Simulation summary

| compound | system | functional | remark | s-projected atomic spin population (PAW sphere) [electrons] | p contribution to the atom's net spin in its projector augmented-wave (PAW) sphere [electrons] |
|---|---|---|---|---|---|
| a-InGaZnO4 (cooling rate 3 K/ps) | O atom (neighbours Zn at 2.04 Å (which has 4 O), Zn at 2.07 Å (5 O), In at 2.13 Å (5 O), In at 2.13 Å (6 O); 2.55 Å from the defect) at interstitial H (charge 0; as H on metal; nearest metals Zn at 1.7 Å, In at 2.4 Å, Ga at 2.5 Å, Ga at 2.6 Å and In at 3.0 Å) | LAK on r2SCAN geometries | a learned potential made the glass; this form is never the stable one in HSE06 | 0.002 | 0.047 |